We ran r²SCAN on the Rh₂MgP(041) surface (space group Cmcm) and found that its work function is 4.26 eV. We ran r²SCAN on the Zr₂MnSe₄(31-1) surface (space group C2/m) and found that its work function is 4.25 eV. We ran r2SCAN+rVV10 on the In₂Se(10-10) surface (space group P-3m1) and found that its work function is 3.84 eV. When the SnHf₂(011) surface (space group Pnma) is calculated with r2SCAN+rVV10, the work function is 4.20 eV. We ran r²SCAN on the Ti₆C₂N(110) surface (space group P4₂/mnm) and found that its work function is 3.51 eV. We ran r²SCAN on the (211) surface of Cr (space group Im-3m) and found that its work function is 3.95 eV. Measurements on Cr (Im-3m) find a work function of 4.37 eV (clean surface). When the V₃Te(100) surface (space group Pm-3n) is calculated with r²SCAN, the work function is 3.73 eV. When the InHf₃O(112) surface (space group Cmcm) is calculated with r²SCAN, the work function is 4.12 eV.